Within PET-OMat-S (machine-learned potential), ZrHf2CN2 (space group Fmmm, orthorhombic) is found to have a volume of 12.1 Å³ per atom.